First-principles data

* trigonal Li$_{2}$HfN$_{2}$ (P$\bar{3}$m1): r²SCAN+D4 volume 9.8 Å³/atom
* monoclinic V$_{2}$Sb$_{2}$O$_{7}$ (P2$_{1}$/c): r²SCAN+U (remark: the magnetic order is undecided) largest atomic moment 0.70 μB, magnetisation 0.00 T, lead of parallel spins over the best other order -1 meV per magnetic atom
* orthorhombic MgScHf$_{2}$N$_{4}$ (Pmma): r²SCAN shear modulus 178 GPa, Young's modulus 426 GPa
* RbFe6Co14Ga10 (P-4m2): r²SCAN formation energy -0.19 eV/atom
* cubic BaLa$_{2}$O$_{4}$ (Fd$\bar{3}$m): HSE06 theoretical band gap 4.86 eV
* trigonal TlHf$_{2}$N$_{3}$ (P$\bar{3}$m1): r²SCAN net magnetic moment 0.00 μB/atom
* hexagonal LiV$_{2}$Te$_{3}$ (P6$_{3}$22): r²SCAN+rVV10 formation energy -0.73 eV/atom
* Al2Si7C7N2 (P3m1), (11-20) surface, against: TiO2: band alignment (HSE06, as a correction to r²SCAN+rVV10) barrier for electrons from rutile TiO2 by HSE06 at the most stable face 0.58 eV, barrier for holes from rutile TiO2 by HSE06 -2.85 eV, limiting barrier from rutile TiO2 by HSE06 -2.85 eV
* triclinic NaMoSeS (P$\bar{1}$): r²SCAN volume 18.7 Å³/atom
* tetragonal Ca$_{3}$Ga$_{2}$Te$_{2}$O$_{12}$ (I$\bar{4}$2d), (101)-oriented surface: r²SCAN (remark: may be polar) surface energy 1.16 J/m2
* orthorhombic VSi$_{4}$ (C222): r²SCAN formation energy 0.06 eV/atom
* orthorhombic TaGaB (Cmcm): r²SCAN net magnetic moment 0.00 μB/atom
* hexagonal Mn$_{4}$GaAlC$_{2}$ (P$\bar{6}$m2), (20$\bar{2}$1)-oriented surface: r²SCAN surface energy 1.65 J/m2
* tetragonal RuIr$_{8}$ (I4/mmm): r²SCAN shear modulus 244 GPa, Young's modulus 603 GPa
* tetragonal SnGe$_{2}$Si (I$\bar{4}$2d): r²SCAN+rVV10 theoretical band gap 0.64 eV
* rhombohedral Na$_{2}$BiNbO$_{6}$ (R3), neutral vacant oxygen site ($\mathrm{Va_{O}}$): r²SCAN change of the net moment by a vacancy 0.00 μB
* tetragonal Cs$_{2}$HgSnSe$_{4}$ (P4$_{2}$/mcm): r²SCAN+rVV10 net magnetic moment 0.00 μB/atom
* monoclinic MgSb$_{2}$S$_{4}$ (C2/m): r²SCAN volume 26.8 Å³/atom
* cubic Zn$_{3}$Ge$_{7}$P$_{6}$ (I$\bar{4}$3m): HSE06 volume 20.9 Å³/atom
* orthorhombic Si$_{2}$BC$_{2}$P (Cmc2$_{1}$): r²SCAN bulk modulus 201 GPa
* Ag3PbRu4O12 (R3m): r²SCAN density 7.20 g/cm³, energy above competing phases 50 meV/atom, cohesive energy 4.42 eV/atom, states at Fermi level 0.22 per eV per atom
* triclinic AuCd$_{16}$Ge$_{8}$Si$_{8}$P$_{31}$ (P1): r²SCANh net magnetic moment 0.00 μB/atom
* LiBiO3 (C2/m): HSE06 net magnetic moment 0.00 μB/atom
* Zr3Ge2C2 (R-3m), (0001) surface: r²SCAN surface energy 0.70 J/m2
* tetragonal RhTaO$_{4}$ (I4$_{1}$md), start: r²SCAN: G₀W₀@r²SCAN least direct gap by G0W0 from r2SCAN 2.28 eV, excess of the least direct gap over the band gap by G0W0 from r2SCAN 0.03 eV
* orthorhombic ScZrFe$_{2}$RuAl (Cmc2$_{1}$): r²SCAN shear modulus 66 GPa, Young's modulus 171 GPa
* In4TeSe3 (R-3m): r²SCAN+rVV10 formation energy -0.59 eV/atom
* triclinic PbHg$_{6}$Al$_{8}$Te$_{20}$ (P1): r²SCAN+rVV10 bulk modulus 32 GPa
* orthorhombic Pd$_{8}$AlGe$_{2}$ (Immm): r²SCAN formation energy -0.52 eV/atom
* cubic Co$_{6}$Sn$_{2}$B (Fm$\bar{3}$m): r²SCAN largest atomic moment 1.03 μB, magnetisation 0.00 T, size of the spin polarisation at Fermi level 0.00 %, lead of parallel spins over the best other order -12 meV per magnetic atom
* hexagonal Ni$_{3}$Ga$_{2}$Sn (P$\bar{6}$m2): r²SCAN volume 15.0 Å³/atom
* ZrIn2 (I41/amd), (116) surface: r²SCAN surface energy 0.96 J/m2